- NaMoS₂O₈ (space group #147): r²SCAN+U net magnetic moment μ 0.25 μB per atom
- GdNpRu2 (space group P4/mmm): r2SCAN width of the hyperbolic frequency range 0.00 eV, mean ε2 over 800–2500 nm (interband only, no Drude term) 43
- Mn$_2$LiSbO$_6$ (space group No. 146): r²SCAN+U m$_e$* in the ab plane 2.5 mₑ, effective electron mass in the c direction 1.8 mₑ
- Zn$_4$Ni$_2$Ca$_3$ (space group No. 12): r2SCAN reflectivity for light of wavelength 450 nm 58 %, reflectivity for light of wavelength 550 nm 62 %, reflectivity for light of wavelength 633 nm 63 %, reflectivity for light of wavelength 650 nm 64 %
- SnThCs$_2$Te$_4$ (space group No. 10): r²SCAN+rVV10 cesium 5p occupation number per atom 6.0, centre of gravity of the occupied Cs 5p states with respect to the top of the valence band -9.04 eV, thorium 6d occupation number per atom 2.4, thorium 5f occupation number per atom 0.6, centre of gravity of the occupied Th 5f states with respect to the top of the valence band -1.35 eV, tin 5s occupation number per atom 1.9
- IrSnSrO$_6$ (space group No. 163): r2SCAN EFG V$_{zz}$ (Sr) -3.16 ×10²¹ V/m², asymmetry parameter η of the Sr EFG tensor 0.07, Sr quadrupolar coupling constant C$_Q$ (absolute value) 23.3 MHz, max. NQR freq. (Sr) 3.88 MHz, EFG V$_{zz}$ (Sn) 6.33 ×10²¹ V/m², asymmetry parameter η of the Sn EFG tensor 0.05
- ZnRhLa$_2$ (space group No. 10): r2SCAN mean Bader effective charge Q$_B$ of La 1.22 e, mean Bader effective charge Q$_B$ of Rh -1.50 e, mean Bader effective charge Q$_B$ of Zn -0.95 e
- NiBr$_2$F$_8$ (space group No. 2): HSE06 calculated band gap 4.50 eV